First-principles data

When a free-standing 0.61 nm diameter [0001] nanowire of Cu2Al3 (P-3m1) (10 atoms per repeat, as Al6Cu4, 300 K, current along the wire) is calculated with RPBE on rescaled r2SCAN geometries (remark: not checked against measurements; partly reconstructed from the ideal cut; gapped, so only thermal carriers conduct and the value is very unsure), the ballistic conductance Gb is 0.0741 G₀, the conductance per unit cross-section in the ballistic limit is 0.0190 ×10¹⁵ S/m², the ratio of ballistic conductance per cross-sectional area to that of the bulk is 0.0310 and the electrical conductivity normalized to the bulk value for the same constant relaxation time is 0.0096.